DFT results

Calculations on cubic NbCoRhGa (F-43m, No. 216) with DFT-r2SCAN yield a ħω_p of 0.96 eV, a Fermi velocity v<sub>F</sub> (rms) of 1.99 ×10⁵ m/s, an interconnect figure of merit ρλ of 108 ×10⁻¹⁶ Ω m² and a transport spin polarisation of 100 %.